Crystal, Symmetry, Theory, Density of states N(E) averaged over approximately EF ± 0.4 eV [states/eV per atom], Spin polarisation in the vicinity of the Fermi level [%], Largest on-site spin moment [μB]
TiCuAl, "Imma, #74", r2SCAN+D3(BJ), 0.510, 0.02, 1.071